We ran r2SCAN+rVV10 on zinc sulfide (110) (F-43m)/potassium selenide (111) (Fm-3m), fit 2 and found that its interface separation energy is 0.180 J m-2, its shortest interatomic distance across the interface is 3.15 Å and its dipole potential step across the interface is 0.562 eV.

We ran r2SCAN+rVV10 on calcium selenide (100) (Fm-3m)/BaHfN2 (001) (P4/nmm), fit 2 and found that its interface separation energy is 0.402 J m-2, its shortest interatomic distance across the interface is 2.51 Å and its dipole potential step across the interface is 0.943 eV.

We ran r2SCAN+rVV10 on strontium (0001) (P63/mmc)/titanium trialuminide (112) (I4/mmm) and found that its interface separation energy is 1.56 J m-2, its shortest interatomic distance across the interface is 3.08 Å and its work function difference (Sr minus TiAl3) is -1.41 eV.

We ran r2SCAN+rVV10 on holmium (10-10) (P63/mmc)/potassium fluoride (100) (Fm-3m) (remark: this method failed a lab check: work of separation) and found that its interface separation energy is 0.740 J m-2.

When copper indium sulfide (110) (I-42d)/AlInP2 (100) (P-4m2) [zincblende (110)] is calculated with r2SCAN+rVV10, the interface separation energy is 1.73 J m-2, the shortest interatomic distance across the interface is 2.27 Å and the dipole potential step across the interface is -0.117 eV.

When TiW (110) (Fd-3m) [bcc (110)]/carbon (110) (Fd-3m) is calculated with r2SCAN+rVV10 (remark: this method failed a lab check: work of separation), the interface separation energy is 5.99 J m-2.

We ran r2SCAN+rVV10 on Fm-3m Pt(100) on P4/nmm BiOCl(001), fit 2 (remark: this method failed a lab check: work of separation) and found that its interface separation energy is 0.568 J m-2.

We ran r2SCAN+rVV10 on P63/mmc Ti2AlN(0001) on I4/mmm ZrAl3(101) and found that its interface separation energy is 3.80 J m-2, its shortest interatomic distance across the interface is 2.51 Å and its work function difference (Ti2AlN minus ZrAl3) is 0.532 eV.